First-principles data

[HISS] an As dangling bond (backed by two Ga and one In) with added F near the interface of Al2O3 on In0.5Ga0.5As(110), 0.6 Å into the In0.5Ga0.5As from interface 1, the upper (110) face of In0.5Ga0.5As against Al2O3 (remark: one site in one model; shallow levels aren't counted; a lower structure may be missing; the passivant doesn't stay bonded at the defect; the defect moves or rebonds away from this site): stable charge with the Fermi level at the VBM of In0.5Ga0.5As = 0.00 e, stable charge with the Fermi level at the CBM of In0.5Ga0.5As = -2 e